Calculated properties

Compound; Symmetry; System; Method; out-of-plane strain normal to (0001) [%]
magnesium germanium nitride (MgGeN2); #156; -0.8% (0001) biaxial strain; DFT-PBEsol; 0.383